First-principles data

Compound; Space group; System; Method; Remark; Result
MgGa2; I4/mmm; -; OFR2; -; density of states within about 0.2 eV of the Fermi energy 0.363 states/eV per atom
V3Cr5; P4/mmm; +2% biaxial strain in the (110) plane; rMS-RPBEl; -; density of states within about 0.2 eV of the Fermi energy 0.625 states/eV per atom
YHfFe₂CGe₂; Cm; -; mBEEF; -; density of states within about 0.2 eV of the Fermi energy 0.442 states/eV per atom
Nb₄Mo₃Ni₂; P-3m1; using the Nb₄Mo₃Ru₂ cell parameters; DFT (PBEsol); -; density of states within about 0.2 eV of the Fermi energy 1.182 states/eV per atom
Cu₆Se; R-3m; -; r2SCAN meta-GGA; -; density of states within about 0.2 eV of the Fermi energy 0.223 states/eV per atom
Sc2Ti2CdSb; I4mm; -; DFT (PBEsol); -; "density of states within about 0.2 eV of the Fermi energy 1.579 states/eV per atom; spin polarization around the Fermi energy -4.89 %; maximum local spin moment 0.197 μ_B"
Zr₃S₂Se₂Te₂; P3m1; using the Mo₃S₂Se₂Te₂ cell parameters; r2SCAN+D3(BJ); -; density of states within about 0.2 eV of the Fermi energy 0.549 states/eV per atom
ZnGaSnBi₃; Imm2; -; r2SCAN meta-GGA; -; density of states within about 0.2 eV of the Fermi energy 0.106 states/eV per atom
D0a NbPt₃; -; -; TM; -; density of states within about 0.2 eV of the Fermi energy 0.602 states/eV per atom
Pd2Si; P63/mmc; on the lattice of Co2Si; SCAN; -; density of states within about 0.2 eV of the Fermi energy 0.297 states/eV per atom
LaAu6Si2; P4/mmm; -; SCAN+rVV10; doubtful: it relaxed to a cell whose proportions differ from the given one's by over 8%; density of states within about 0.2 eV of the Fermi energy 0.337 states/eV per atom
TiSiP; P4/nmm; -; GAM; -; density of states within about 0.2 eV of the Fermi energy 0.362 states/eV per atom
Sr₂Cu₃GaSn₄; P-4m2; using the Sr₂Ag₃GaSn₄ cell parameters; DFT (PBEsol); doubtful; density of states within about 0.2 eV of the Fermi energy 0.417 states/eV per atom
Mg₃Y₃CuSi₂; P-62m; -; r2SCAN meta-GGA; -; "density of states within about 0.2 eV of the Fermi energy 0.259 states/eV per atom; VRH shear modulus G 54.84 GPa; VRH-averaged elastic modulus E 132.1 GPa; C11 137.0 GPa; C12 29.38 GPa; C13 54.74 GPa"
CoAuAl; F-43m; -; DFT (PBEsol); not the ground state; "density of states within about 0.2 eV of the Fermi energy 1.752 states/eV per atom; mean magnitude of the group velocity on the Fermi surface 1.786 10⁵ m/s; spin polarization around the Fermi energy -73.92 %; maximum local spin moment 1.409 μ_B"
MgRuGa; Cmcm; -; r2SCAN meta-GGA; doubtful: the average over energy may be far from the value at the Fermi level itself, and can even change the other way; density of states within about 0.2 eV of the Fermi energy 0.412 states/eV per atom
Al₄N₂PAs; R3m; ε_biax = +3.6% in the (11-20) plane; HSE06 hybrid DFT; -; density of states within about 0.2 eV of the Fermi energy 0.049 states/eV per atom
Ag₂Al₃; I4/mmm; -; HLE17; doubtful; density of states within about 0.2 eV of the Fermi energy 0.316 states/eV per atom
Lu₃PbC; Pm-3m; using the Lu₃SnC cell parameters; LAK; -; density of states within about 0.2 eV of the Fermi energy 0.419 states/eV per atom
Ni₃Cu₅; P4mm; -; rev-vdW-DF2; -; density of states within about 0.2 eV of the Fermi energy 0.886 states/eV per atom
Ba₂Cu₂PSbF₂; P4mm; -; HSE06 hybrid DFT; -; density of states within about 0.2 eV of the Fermi energy 0.229 states/eV per atom
V4WRu; P4/mmm; -; DFT (PBEsol); -; density of states within about 0.2 eV of the Fermi energy 0.572 states/eV per atom
Rh₆IrPt; P4/mmm; -; PBEsol+SOC; -; density of states within about 0.2 eV of the Fermi energy 1.289 states/eV per atom
CrFe₃PtNi; Pm; -; DFT (PBEsol); doubtful; "density of states within about 0.2 eV of the Fermi energy 1.070 states/eV per atom; spin polarization around the Fermi energy -18.51 %; maximum local spin moment 2.450 μ_B"
HfZr₂O; C2; at p = 3 GPa; MGGAC; -; density of states within about 0.2 eV of the Fermi energy 0.525 states/eV per atom
ZrTi₂PtSi₄; Pm; ε_biax = +1.6% in the (001) plane; r2SCAN meta-GGA; -; "density of states within about 0.2 eV of the Fermi energy 0.481 states/eV per atom; elastic strain energy 5.589 meV/atom; mean biaxial stress (tension positive) 3.441 GPa"
Ti₂Cu₃Al; Cmmm; -; HSE12s; doubtful: it relaxed to a cell whose proportions differ from the given one's by over 8%; "density of states within about 0.2 eV of the Fermi energy 0.421 states/eV per atom; spin polarization around the Fermi energy 7.77 %; maximum local spin moment 1.105 μ_B"
USn; I4₁/amd; -; HSE06 hybrid DFT; doubtful: it relaxed to a cell whose proportions differ from the given one's by over 8%; "density of states within about 0.2 eV of the Fermi energy 0.620 states/eV per atom; spin polarization around the Fermi energy 19.16 %; maximum local spin moment 2.765 μ_B"
Sc4SbTe2Se; I4/mmm; -; r2SCAN meta-GGA; -; density of states within about 0.2 eV of the Fermi energy 0.618 states/eV per atom
NbPtS₂Se₂; Cm; -; rev-vdW-DF2; -; density of states within about 0.2 eV of the Fermi energy 0.581 states/eV per atom
Ta2Mo4C3; C2/m; -; DFT-LDA; -; density of states within about 0.2 eV of the Fermi energy 0.447 states/eV per atom
V₆GaRh; Pm-3; -; DFT-LDA; -; density of states within about 0.2 eV of the Fermi energy 1.171 states/eV per atom